Simulation summary

| compound | symmetry | case | method | remark | result |
|---|---|---|---|---|---|
| tetragonal Y2ScInN4 | #123 | - | PBEsol | - | V/N 13.2 A^3/atom |
| monoclinic K2HfCl2I4 | #12 | - | HSE06 | - | E_form -1.65 eV/atom |
| tetragonal MoRu3Ge2 | #123 | - | rSCAN | - | V/N 13.9 A^3/atom |
| rhombohedral GaAl3BAs5 | #160 | biaxial ε∥ = +0.75%, (0001) plane | PET-MAD-S 1.6 (machine-learned potential) | - | V/N 21.3 A^3/atom |
| orthorhombic ordered Sn0.5Ge0.2Si0.3 | #44 | biaxial ε∥ = -1.6%, (100) plane | LDA | - | density of states N(E) averaged over approximately EF ± 0.2 eV 0.128 states/eV per atom; E(ε) − E(0) 3.849 meV atom⁻¹; ⟨σ∥⟩ (tension positive) -1.403 GPa |
| monoclinic silver indium diselenide | #12 | - | BEEF-vdW | - | density of states N(E) averaged over approximately EF ± 0.4 eV 0.310 states/eV per atom |
| monoclinic NaPS2 | #15 | at the lattice parameters of NaAsS2 | N12 | doubtful | mean clamped-ion dielectric constant 6.655; directionally averaged long-wavelength refractive index 2.580 |
| trigonal SbS | #164 | - | optPBE-vdW | - | lowest ω_opt(Γ) (< 0 if imaginary) 15.67 cm⁻¹ |